Calculated properties

formula  symmetry  functional  result
orthorhombic Ti2MoSi6  C222  r2SCAN meta-GGA  distance between nearest silicon atoms 2.52 Å; closest Ti–Si contact distance 2.55 Å; closest Mo–Si contact distance 2.57 Å
tetragonal BaCaLa2Ni  P4/mmm  r2SCAN meta-GGA  DOS(E_F) 0.81 per eV per atom
tetragonal Ba7InBi2O2  I4/mmm  r2SCAN+rVV10  total magnetic moment per atom 0.0 Bohr magnetons per atom
ZnGeN2  P21/c  r2SCAN meta-GGA  bulk elastic modulus 169 GPa
cubic FrBr  Fm-3m  r2SCAN+rVV10  enthalpy of formation -1.9 eV per atom
Y2PdPtGa4  Amm2  r2SCAN meta-GGA  C_abs/V of a small sphere in water (400–700 nm) 16 μm²/μm³; C_abs/V of a small sphere in water (700–1350 nm) 5.8 μm²/μm³
orthorhombic Mg4NiSb  Immm  r2SCAN meta-GGA  free-carrier plasma frequency 3.85 eV; rms electron group velocity at E_F 5.42 ×10⁵ m/s; resistivity–mean free path product (ρλ) 18.9 ×10⁻¹⁶ Ω m²; plasma frequency along the direction where it is lowest 2.97 eV; largest intraband plasma frequency 4.40 eV; product of resistivity and electron mean free path along the most favourable axis 15.4 ×10⁻¹⁶ Ω m²
hexagonal Y2Co3Si  P63/mmc  r2SCAN with spin–orbit coupling  total spin magnetisation (μ₀M_spin) 0.43 T